Simulation summary

DFT (PBEsol) run on YAuCuSi2 (yttrium gold copper silicide), (100) surface slab, thickness ~10 Å, Ag replacing the outermost Au atoms finished: calculated band-gap energy = 0.00 eV
hybrid DFT (HSE06) run on Hf2Ti3CN4 [I4mm], (110) surface, 6.5 Å film finished: calculated band-gap energy = 0.00 eV
DFT (LDA) run on intermetallic Nb3MoRu2 [Cmmm, no. 65], (010) face, 13.4-Å-thick slab finished: calculated band-gap energy = 0.00 eV
mBEEF run on MnFeGe [Pmmn] finished: calculated band-gap energy = 0.00 eV
hybrid DFT (HSE06) run on intermetallic Y5Sc4Rh4 [I4/m, no. 87], (101) face, 3.9-Å-thick slab finished: calculated band-gap energy = 0.00 eV
HSEsol run on Sc2PSe [Pmmn, no. 59] finished: calculated band-gap energy = 0.00 eV
BEEF-vdW run on Mg2YGa4 [C2/c] finished: calculated band-gap energy = 0.00 eV
HSE12s run on intermetallic Ta2Mo5 [R-3m, no. 166], (10-11) face, 3.8-Å-thick slab finished: calculated band-gap energy = 0.00 eV